First-principles data

Task: estimate the PBEsol on HSE06 geometries result for Ga on As's site next to S on As's site in zinc-blende GaAs (F-43m) (charge 0, spin 1/2, about C1 symmetry, nucleus: As with 4 Ga at 2.45 to 2.51 Å, 3.95 Å from the atom with the most spin) (remark: sensitive to the k-mesh; the isotropic part lacks core polarization; in a test radical the isotropic part was over 25% off the all-electron value).
Answer: ⁷⁵As isotropic hyperfine coupling constant a$_{iso}$ 49.5 MHz and axial hyperfine interaction parameter b for ⁷⁵As (where A∥ = a + 2b) 21.5 MHz